Calculated properties

| Crystal | System | Theory | Remark | Result |
|---|---|---|---|---|
| amorphous indium-zinc oxide (5:1 In:Zn) | H atom (neighbours In at 1.87 Å (which has 5 O), In at 1.92 Å (4 O); nearest O at 2.61 and 2.65 Å) at interstitial H (charge -1; as H on metal; nearest metals In at 1.9 Å, In at 1.9 Å, Zn at 2.8 Å, Zn at 2.9 Å and In at 3.1 Å) | HSE06 on r2SCAN geometries | such values missed their lab check, which had only other elements; a learned potential made the glass; usually not the lowest form at this charge; includes a lasting rearrangement of the glass | NQCC C_Q for ²H 0.074 MHz; η$_Q$ 0.03 |
| bare α-Al$_2$O$_3$ (0001) substrate | Cl atom (bonded to Al of the surface) of reacted NbCl5 (split into Cl4Nb (on Al and O) and Cl (on Al)), at a coverage of 0.73/nm² | PBEsol ΔSCF on r2SCAN+rVV10 geometries | its lab check passed, but had no case like this; other products may be lower | Cl 2p3/2 binding energy (referenced to the vacuum level of the adsorbate-free surface, calibrated to one measured line) 203.05 eV |
| the reactant complex of the gas-phase protolysis TiBr4 + CH3OH → Ti(CH3O)Br3 + HBr | singlet | ωB97X-D3(BJ) | - | distance between the Ti and Br atoms whose bond is broken in the reaction 2.37 Å; MBO of the Ti–Br bond that breaks in the reaction 1.07; distance between the H and O atoms whose bond is broken in the reaction 0.97 Å; MBO of the H–O bond that breaks in the reaction 0.94; d(Ti–O) for the bond formed by the reaction 2.22 Å; Mayer bond order of the Ti–O bond formed in the reaction 0.33 |
| AlCl3 adsorbed on bare rutile TiO2(110) | coverage 0.87 per nm², intact | ωB97M-V//r2SCAN+rVV10 | not checked against measurements; depends on the slab's thickness; counts from the monomer, though the vapour can be largely dimers | adsorption energy (negative if bound) -2.62 eV |
| Si–Si bond cleavage in the silicon cluster model Si(SiH$_3$)F$_2$-SiH$_3$ by HF and acetic acid in aqueous solution | 3 additional explicit water molecules, 1 M preassociated etchant, alternative associative pathway, not the lowest path found | r2SCAN-D4/SMD//B3LYP-D4 | this method missed its lab check | Gibbs energy of activation at 25 °C taken as the largest increase from the reactants or any preceding minimum 72.9 kJ/mol |
| Zr–O bond cleavage in Zr(OH)$_3$-OZr(OH)$_3$ (a cluster model of ZrO$_2$) by F⁻ in aqueous solution | 3 additional explicit water molecules, 1 M etchant, pathway in which the metal first binds the incoming group | LC-ωPBE-D3(BJ)/SMD//B3LYP-D4 | this method missed its lab check; the metal has fewer neighbors than in many solids, so may react far more easily than its film; the metal may hold too few waters; ωB97M-V's barriers on metals are below measured ones; forms with a further bridge, which can be much lower, were left out | Gibbs free energy barrier at 25 °C (largest rise from the reactants or any preceding minimum, including off-path minima) 50.6 kJ/mol; log10 of the Eyring rate constant per bond (s⁻¹) at 25 °C and 1 M etchant 3.9 |
| substitutional Ti at a site 3.9 Å below the Pd(100) surface | - | rev-vdW-DF2 | this method missed its lab check on pure metals | E$_f$(Ti_Pd) with respect to solid Ti and Pd -3.36 eV |
| a-Si$_3$N$_4$ with an areal density of 4.3 per nm² for NH$_2$ and 4.3 per nm² for NH | reaction N-H* + SiHCl3 → N-SiHCl2* + HCl, surface cell area 1.16 nm² | ωB97M-V//r2SCAN+rVV10 | not checked against measurements; its edge-sharing tetrahedra may be unusually reactive; one patch of a glass that a learned potential made; the slab has a lower form | ΔE, separated reactants → separated products -0.20 eV |
| NH$_2$OH-induced Ta-O bond rupture in the TaO(OH)$_2$-OTaO(OH)$_2$ cluster model of Ta$_2$O$_5$ in aqueous media with the reagent's O as the donor atom | +3 explicit H₂O, c(etchant) = 1 mol/L, metal first coordinates the entering group, alternative to the most favorable path found | r2SCAN-D4/SMD//B3LYP-D4 | this method missed its lab check; the metal has fewer neighbors than in many solids, so may react far more easily than its film; the metal may hold too few waters; ωB97M-V's barriers on metals are below measured ones; forms with a further bridge, which can be much lower, were left out | Gibbs energy of activation at 25 °C taken as the largest increase from the reactants or any preceding minimum 54.1 kJ/mol |
| amorphous InGaZnO4 (cooled at 270 K/ps) | O atom (neighbours Ga at 1.88 Å (which has 4 O), Zn at 2.02 Å (4 O), Zn at 2.07 Å (4 O), In at 2.35 Å (5 O); 2.53 Å from the defect) at interstitial H (charge -1; as H on metal; nearest metals Zn at 1.6 Å, In at 1.8 Å, Ga at 2.5 Å, Zn at 3.0 Å and In at 3.2 Å) | DFT-r2SCAN | not checked against measurements; a learned potential made the glass; usually not the lowest form at this charge; without the cell's charged background, about 0.2 eV higher per unit of positive charge; with the core hole its sign may differ | initial-state chemical shift of the O 1s binding energy from its mean in the defect-free film 0.34 eV; ΔE$_B$(O 1s, initial state) with respect to the same site in the defect-free cell -0.51 eV |
| fcc Cs | crystal structure from r2SCAN | r2SCAN + spin-orbit coupling + Boltzmann transport with a constant mean free path | the same calculation in r2SCAN missed its lab check | apparent charge-carrier density from the modulus of the mean Hall constant at 295 K 0.819 ×10²² cm⁻³; carrier Hall mobility normalised to a mean free path of 1 nm at 295 K 2.41 cm²/Vs |
| surface Sc vacancy on Sc/Si-terminated ScSi(010) (CrB structure) | most stable bulk-truncated termination | DFT-r2SCAN | not checked against measurements; uses lower magnetic states in which it wasn't relaxed | harmonic TST attempt frequency for the [001] hop 25 THz; imaginary frequency of the transition state for diffusion along [001] (absolute value) 3.7 THz |